Computed values

(100)-oriented K2AgVSe4 surface (Fddd), 4.4-Å-thick slab / PBEsol / γ_surf: 0.79 J/m^2
(100)-oriented CoPd2 surface (C2/m), 9.7-Å-thick slab / HSE06 (remark: doubtful: it includes the strain energy of another functional's geometry) / γ_surf: 1.47 J/m^2
(110)-oriented ordered Ga0.5Al0.5Sb surface (Pca21), 10.6-Å-thick slab / rev-vdW-DF2 (remark: doubtful: it includes the strain energy of another functional's geometry) / γ_surf: 0.83 J/m^2
(11-20)-oriented ordered Cd0.75Hg0.25Te surface (P3m1), 4.6-Å-thick slab / HSE06 / γ_surf: 0.15 J/m^2
(010)-oriented Ga2SSeTe surface (Cc), 6.9-Å-thick slab / r²SCAN-L (remark: doubtful: it includes the strain energy of another functional's geometry) / γ_surf: 0.51 J/m^2
(001)-oriented Zr2CoGe surface (P21/m), 6.9-Å-thick slab / vdW-DF-cx (remark: doubtful: it includes the strain energy of another functional's geometry) / γ_surf: 2.07 J/m^2
(311)-oriented Mg2Si surface (Fm-3m), 22.9-Å-thick slab / r2SCAN / γ_surf: 1.31 J/m^2
(10-10)-oriented Mg3RhPt2In3 surface (P-62m), 20.0-Å-thick slab / LDA (remark: doubtful: it includes the strain energy of another functional's geometry) / γ_surf: 1.30 J/m^2
(100)-oriented TiCo2Al surface (Imm2), 6.2-Å-thick slab / r2SCAN (remark: doubtful: it includes the strain energy of another functional's geometry) / γ_surf: 2.27 J/m^2
FrAsH (C2/m), (010) surface, 11.5 Å film / r²SCAN+SOC (remark: doubtful: it includes the strain energy of another functional's geometry) / γ_surf: 0.34 J/m^2
NaCd2InS4 (I-42m), (100) surface, 12.1 Å film / LDA (remark: doubtful: it includes the strain energy of another functional's geometry) / γ_surf: 0.67 J/m^2
(11-20)-oriented Nb4AlGeC2 surface (P-6m2), 6.3-Å-thick slab / r2SCAN / γ_surf: 2.45 J/m^2
(11-20)-oriented Hf2ZrC2N surface (P3m1), 4.9-Å-thick slab / MACE-MPA-0 (machine-learned potential) / γ_surf: 3.12 J/m^2
(10-10)-oriented CrRhAs surface (P-62m), 11.1-Å-thick slab / AM05 (remark: not the ground state; doubtful: it includes the strain energy of another functional's geometry) / γ_surf: 1.64 J/m^2
LaAs2 (P21/c), (001) surface, 10.2 Å film / PBEsol / γ_surf: 1.02 J/m^2
(110)-oriented Pt8Sn surface (I4/mmm), 11.8-Å-thick slab / HSE06 (remark: doubtful: it includes the strain energy of another functional's geometry) / γ_surf: 1.98 J/m^2
Pb4CdS3Se2 (I4mm), (100) surface, 8.4 Å film / LDA (remark: doubtful: it includes the strain energy of another functional's geometry) / γ_surf: 0.40 J/m^2
(100)-oriented BaMg2As2 surface (I4/mmm), 4.3-Å-thick slab / PET-OMat-S (machine-learned potential) / γ_surf: 0.52 J/m^2
(10-10)-oriented Ca2Pd4InSn surface (P-3m1), 7.9-Å-thick slab / r2SCAN / γ_surf: 1.17 J/m^2
SrInAlGe2 (P3m1), (11-20) surface, 4.4 Å film / optB88-vdW (remark: doubtful: it includes the strain energy of another functional's geometry) / γ_surf: 0.71 J/m^2
(11-20)-oriented InAl2BAs4 surface (R3m), 9.8-Å-thick slab / LDA (remark: doubtful: it includes the strain energy of another functional's geometry) / γ_surf: 0.57 J/m^2
(10-10)-oriented Sr2CaO3 surface (P-3m1), 12.3-Å-thick slab / r²SCAN+D4 / γ_surf: 1.80 J/m^2
(0001)-oriented TaRu3 surface (R-3m), 15.4-Å-thick slab / PET-OMAD-S (machine-learned potential) / γ_surf: 2.52 J/m^2
CaIrGaSn (Cmc21), (010) surface, 10.5 Å film / r2SCAN / γ_surf: 0.80 J/m^2